According to rMS-RPBEl, a neutral missing Se atom (site 1 of 3) in Al1 Ga1 Se3 Te1 Zn1 [P1] (35-atom simulation cell, with respect to the elemental phases) (remark: doubtful: it includes the strain energy of another functional's geometry) has a defect formation enthalpy ΔHf of 2.54 eV. According to GGA-PBEsol, Au2 Ga5 (001) [C2/c] (9.8 Å thick layer) has a density of states within about 0.2 eV of the Fermi energy of 0.330 states/eV per atom. According to HSE, Ge4 Nb2 Sb4 Ta1 V1 [I4mm] has a calculated energy gap of 0.00 eV. According to r2SCAN+SOC, a neutral missing Sc atom (site 3 of 3) in C2 S2 Sc3 Y1 [P3m1] (32-atom simulation cell, with respect to the elemental phases) (remark: doubtful: it includes the strain energy of another functional's geometry) has a defect formation enthalpy ΔHf of 7.55 eV. According to r2SCAN+SOC, Ag2 Cu7 (110) [Immm] (6.3 Å thick layer) (remark: doubtful: it includes the strain energy of another functional's geometry) has an E_surf of 1.34 J/m2. According to HSE, Ba2 Bi1 Fe1 O6 (110) [Fm3̄m] (11.7 Å thick layer) (remark: not the ground state) has a net spin moment of 0.30 μB/atom. According to HSE12s, the (10-10) surface of LaVN2 [P3121] (6.4 Å film) has a density of states within about 0.2 eV of the Fermi energy of 0.262 states/eV per atom, a spin polarization around the Fermi energy of 13.27 % and a largest local magnetic moment (spin contribution) of 1.180 Bohr magnetons. According to HSE, Ag2 Se1 Te2 (010) [C2/m] (8.2 Å thick layer) has a calculated energy gap of 0.00 eV. At the r²SCAN level, the (001) surface of CsTiTe2 [C2/c] (8.8 Å film) shows a net spin moment of 0.25 μB/atom. According to GGA-PBEsol, Ca2LaN2 [R-3m] has a lowest zone-centre optic mode frequency (negative when imaginary) of 39.09 cm^-1. According to r²SCAN, Zn substituting for Al in K2H2AlOF5 [Cmcm] (1 in 4) has a total magnetization of the cell of 1 Bohr magnetons and a largest local magnetic moment (spin contribution) of 0.273 Bohr magnetons. According to r²SCAN, a substitutional In impurity at the Cd site in Cd2 Mn1 O6 Sb1 [C2/m] (substitution level 1/8) (remark: not the ground state) has a calculated largest energy gap near the Fermi level of 0.662 eV and a calculated HOMO-LUMO gap of 0.000 eV. According to PET-MAD-S 1.6 (machine-learned potential), a neutral Ta-on-Mo antisite (next to 4 Mo and 4 Nb) in TaNbMo2 [Pmmm] (32-atom cell, from the pure elements) has a defect formation enthalpy ΔHf of -0.09 eV. According to PET-OMAD-S (machine-learned potential), Cu substituting for Au in Au3In4 [I-43d] (1 in 12) has a substitution energy of 0.72 eV. At the PET-OMat-S (machine-learned potential) level, Mo1 Pd3 (112̄0) [R3̄m] (4.1 Å thick layer) shows an E_surf of 1.71 J/m2. According to HSEsol, L12 TiRh₃ (111) (11.0 Å thick layer) (remark: doubtful: it includes the strain energy of another functional's geometry) has an E_surf of 2.57 J/m2. According to PET-OMat-S (machine-learned potential), the (100) surface plane of iron monoboride (FeB) [Cmcm] (4.2 Å thick layer) has an E_surf of 3.16 J/m2. According to GGA-PBEsol, ordered Al₀.₇₅Ga₀.₂₅Te₀.₂₅Se₀.₂₅S₀.₅ [Pm] has an average nearest-neighbor distance around Al (CN = 4) of 2.434 Å. At the GGA-PBEsol level, β-platinum(IV) oxide shows a ΔHf of -0.58 eV/atom. When PtO2 (phase not stated) is measured, the formation enthalpy is -134 kJ/mol (298 K). According to PBEsol+D3(BJ), the neutral Cu interstitial in Mg4 Rb1 Sb3 [P4/mmm] (cell size N_atoms = 32) has a calculated HOMO-LUMO gap of 0.000 eV. At the r²SCAN level, a substitutional In impurity at the Zn site in ordered Rb₂Cd₀.₅Zn₀.₅Sn [C2/m] (substitution level 1/4) shows a substitution energy of 0.00 eV. According to r2SCAN+rVV10, As1 Cu1 Se2 [Pnma] has a calculated largest energy gap near the Fermi level of 0.313 eV and a calculated HOMO-LUMO gap of 0.313 eV. According to HSE, Ba1 Se6 Ta2 [C2/m] has a mean atomic volume of 30.8 A^3/atom. At the r2SCAN+D4 level, In substituting for Cd (site 2 of 7) in MgCd7S4Se4 [P1] (1 in 14) shows a substitution energy of 1.04 eV. At the GGA-PBEsol level, Ag1 Al5 Ti1 W2 (010) [Fmm2] (6.7 Å thick layer) shows a WF of 4.42 eV. According to DFT-LDA, Ca1 Ga2 La2 Ni4 (001) [C2/m] (8.0 Å thick layer) has a WF of 2.77 eV. At the PET-OMat-S (machine-learned potential) level, Rh1 Ta6 Zr2 [Immm] shows a mean atomic volume of 18.6 A^3/atom. At the mBEEF level, a substitutional Ru impurity at the Fe site (site 2 of 2) in Fe2 O6 Sn1 Tl1 [R3] (substitution level 1/8) (remark: doubtful: it includes the strain energy of another functional's geometry) shows a substitution energy of 1.96 eV. At the GGA-PBEsol level, a substitutional In impurity at the Si site in Au1 Lu1 Si1 [P6̄m2] (substitution level 1/8) shows a substitution energy of 0.66 eV. At the optPBE-vdW level, MgSnPAs [Cc] shows a me* of 0.10 m_0. At the r2SCAN+SOC level, a neutral missing Rh atom (site 3 of 3) in Pt2 Rh5 [I4/mmm] (rhodium-rich, 35 atoms/cell) (remark: doubtful: it includes the strain energy of another functional's geometry) shows a defect formation enthalpy ΔHf of 1.86 eV. At the HSE level, Co3 Ga1 Sc2 (101̄0) [P6₃/mmc] (4.3 Å thick layer) (remark: doubtful: it includes the strain energy of another functional's geometry) shows an E_surf of 1.57 J/m2.